Computed values

When the reaction Si-H* + AlMeCl2 → Si-AlCl2* + CH4 (ligand exchange on a hydrogen-ended surface) on Si(100)-(2×1), with one H on each dimer atom (1.18 nm² cell) is calculated with transition-state theory on HSE06-D3(BJ)//r²SCAN+rVV10 with a CCSD(T) cluster correction (remark: not checked against measurements), the log10 of the number of barrier crossings per second per free site from the gas at 1 Torr and 100 °C is -11.6, the log10 of the number of barrier crossings per second per free site from the gas at 1 Torr and 200 °C is -8.9, the log10 of the number of barrier crossings per second per free site from the gas at 1 Torr and 300 °C is -7.2, the log10 of the number of barrier crossings per second per free site from the gas at 1 Torr and 400 °C is -5.9, the lg(k/s⁻¹) for passage over the barrier from the adsorbed state at 100 °C is -9.0 and the lg(k/s⁻¹) for passage over the barrier from the adsorbed state at 200 °C is -4.5. We ran transition-state theory on rev-vdW-DF2//r²SCAN+rVV10 on the etch step (*Ge)(*GeF)2GeF + NH3(g) → (*Ge)(*GeF)2Ge(NH2) + HF(g) (NH3 replacing F) on Ge(110) with every top Ge atom bearing a single F (1.36 nm² cell) (remark: r2SCAN+rVV10 missed its lab check on barriers; the products lie above the transition state) and found that its common logarithm of the reaction frequency per free site in s⁻¹ at 250 °C, gas supplied at 1 Torr is 4.0, its common logarithm of the reaction frequency per free site in s⁻¹ at 600 °C, gas supplied at 1 Torr is 3.1, its lg(k/s⁻¹) at 25 °C, reactant already adsorbed is 2.6, its lg(k/s⁻¹) at 250 °C, reactant already adsorbed is 6.6 and its lg(k/s⁻¹) at 600 °C, reactant already adsorbed is 8.7. When the reaction O-GaCl2* + H → O-GaCl* + HCl (ligand's removal by a hydrogen atom; following O-H* + GaCl3 → O-GaCl2* + HCl; the grafted Ga is bonded to one O and one OH of the surface) on α-cristobalite SiO2(101) with 4.9 single silanols per nm² (1.63 nm² cell) is calculated with transition-state theory on r²SCAN+rVV10 (remark: not checked against measurements), the log10 of the number of barrier crossings per second per free site from the gas at 1 Torr, 100 °C is 1.3, the log10 of the number of barrier crossings per second per free site from the gas at 1 Torr, 200 °C is 2.2, the log10 of the number of barrier crossings per second per free site from the gas at 1 Torr, 300 °C is 2.8 and the log10 of the number of barrier crossings per second per free site from the gas at 1 Torr, 400 °C is 3.2. We ran transition-state theory on RPBE//r²SCAN+rVV10 on the reaction N-Ta(NH2)2(NMe2)2* + NH3 → N-Ta(NH2)3(NMe2)* + HNMe2 (co-reactant's ligand exchange; following N-H* + Ta(NMe2)5 → N-Ta(NMe2)4* + HNMe2 and then N-Ta(NMe2)4* + NH3 → N-Ta(NH2)(NMe2)3* + HNMe2 and then N-Ta(NH2)(NMe2)3* + NH3 → N-Ta(NH2)2(NMe2)2* + HNMe2; the grafted Ta is bonded to one NH of the surface) on β-Si₃N₄(0001) terminated with 6.0 NH₂ and 6.0 NH groups per nm² (1.50 nm² cell) (remark: r2SCAN+rVV10 missed its lab check on barriers) and found that its log10 of the number of barrier crossings per second per free site from the gas at 1 Torr and 100 °C is -13.0, its log10 of the number of barrier crossings per second per free site from the gas at 1 Torr and 200 °C is -9.9, its log10 of the number of barrier crossings per second per free site from the gas at 1 Torr and 300 °C is -7.8 and its log10 of the number of barrier crossings per second per free site from the gas at 1 Torr and 400 °C is -6.3.